Computed values

Crystal; Space group; Theory; Energy of mixing from CuAlO2 and AgAlO2 in the R-3m structure [meV/atom]
CuAg2Al3O6; C2/m, No. 12; DFT (LDA); 13.77